[SevenNet-0 (machine-learned potential)] alpha-cristobalite SiO2 in P41212, -0.5% uniaxial strain along [001]: lowest optical-branch frequency at the BZ center (negative for an imaginary mode) = 30.89 cm-1
[PET-MAD-S 1.6+D3(BJ) (machine-learned potential)] BeAl2P2S in P-6m2: lowest optical-branch frequency at the BZ center (negative for an imaginary mode) = -64.12 cm-1
[PBE] PtBaSb in P-6m2: lowest optical-branch frequency at the BZ center (negative for an imaginary mode) = 53.25 cm-1
[LDA] germanium selenide, isolated sheet, +1.5% biaxial strain in its plane: lowest optical-branch frequency at the BZ center (negative for an imaginary mode) = 71.54 cm-1